Computed values

monoclinic Ce₄Mn₄O₁₁ [Pm] / r2SCAN+U / energy of formation: -2.94 eV/atom
trigonal BaNpVO₆ [P312] / r2SCAN meta-GGA / magnetisation: 0.16 T
C9H4CoN2O4 [P21/c] / r2SCAN+rVV10 / nearest neighbours (N–H): 1.03 Å / nearest neighbours (C–H): 1.08 Å / nearest neighbours (C–O): 1.23 Å / nearest neighbours (C–N): 1.33 Å / nearest neighbours (C–C): 1.39 Å / nearest neighbours (Co–O): 1.96 Å
Sc3C2F [Immm] / r2SCAN meta-GGA / mean Bader basin volume (Sc): 9.7 Å³ / mean Bader basin volume (C): 17.7 Å³ / mean Bader basin volume (F): 12.5 Å³
monoclinic Tl₂RuW₃O₁₂ [C2/m] / r2SCAN meta-GGA / sizes of spin moments (with spin-orbit coupling, Ru): 1.10 μB
monoclinic Nb₄Ni₂In₅ [P2/m] / r2SCAN meta-GGA / field gradient Vzz (Ni): 1.83 ×10²¹ V/m² / field gradient's asymmetry (Ni): 0.16 / quadrupole coupling size (Ni): 7.15 MHz / highest NQR line (Ni): 3.59 MHz
trigonal Au₃Sb₂ [P-3m1] / r2SCAN meta-GGA / mean Bader basin volume (Au): 23.4 Å³ / mean Bader basin volume (Sb): 21.7 Å³
rhombohedral BaLa₃ [R-3m] / r2SCAN meta-GGA / energy of formation: 0.08 eV/atom
Sr2FeO3 [Immm] / r2SCAN+U / nearest neighbours (Fe–O): 1.97 Å / nearest neighbours (Sr–O): 2.50 Å
NH4CH2NS2 [Cc] / r2SCAN+rVV10 / hole mass (at 8° from a): 2.3 m_e / hole mass (at 8° from the normal to the ab plane): 5.4 m_e / hole mass (along b): 17 m_e
KVP2O7 [P21/c] / HSE06 hybrid DFT / sizes of the largest moments within atomic spheres (V): 1.53 μB
rhombohedral Zr₂MnIr₃ [R-3m] / r2SCAN meta-GGA / electrons per atom (filled shells, Zr 4d): 3.0 / band centre from the Fermi level (filled shells, Zr 4d): -2.73 eV / electrons per atom (filled shells, Mn 3d): 5.6 / band centre from the Fermi level (filled shells, Mn 3d): -2.82 eV / electrons per atom (filled shells, Ir 5d): 7.9 / band centre from the Fermi level (filled shells, Ir 5d): -3.46 eV